SbSe2 (C2/m, No. 12), Se monovacancy (VSe), 4i site at (0.41, 0, 0.44), under the growth conditions most favorable for the defect / r²SCAN+rVV10 with HSE06 band edges (remark: further charges may be stable) / formation energy with Fermi level in mid gap: 0.38 eV
RbTmO2 (R-3m, No. 166), H in an interstitial position (H_i), in the growth regime where the defect forms most readily / r²SCAN with HSE06 band edges / formation energy with Fermi level in mid gap: 1.19 eV
SrCa4O5 (C2/m, No. 12), O monovacancy (VO), Wyckoff 2c, x = 0, y = 0, z = 0.5, in the chemical potential limit that most favors the defect / r²SCAN with HSE06 band edges (remark: further charges may be stable) / formation energy with Fermi level in mid gap: -0.07 eV
BiAl2Se4 (P4/nnc, No. 126), Cl-on-Se substitution (ClSe), in the growth regime where the defect forms most readily / r²SCAN+rVV10 with HSE06 band edges / formation energy with Fermi level in mid gap: 0.71 eV